Computed values

When monoclinic Cs<sub>4</sub>Zr<sub>6</sub>SbTe<sub>11</sub> in Pm, monoclinic is calculated with r2SCAN, the energy of formation is -1.1 eV per atom.

We ran r2SCAN on tetragonal CaLaMg<sub>2</sub>Si<sub>2</sub> in P4mm, tetragonal and found that its energy of formation is -0.5 eV per atom.

When tetragonal NdNiGe in P4/nmm, tetragonal is calculated with r2SCAN, the energy of formation is -0.7 eV per atom.

We ran r2SCAN on tetragonal Fe<sub>2</sub>PdCuSb<sub>2</sub> in P4mm, tetragonal and found that its energy of formation is -0.1 eV per atom.

We ran r2SCAN on orthorhombic RuRh<sub>5</sub>AsP<sub>2</sub> in Imm2, orthorhombic and found that its energy of formation is -0.6 eV per atom.

We ran HSE06+D3 on monoclinic Pb<sub>2</sub>HfO<sub>6</sub> in P2<sub>1</sub>/c, monoclinic and found that its energy of formation is -1.8 eV per atom.

When orthorhombic potassium trichloride in Pnma, orthorhombic is calculated with r2SCAN+rVV10, the energy of formation is -1.3 eV per atom.

When TbFe2Si2 in I4/mmm, tetragonal (treated as non-magnetic) is calculated with r2SCAN, the energy of formation is -0.5 eV per atom.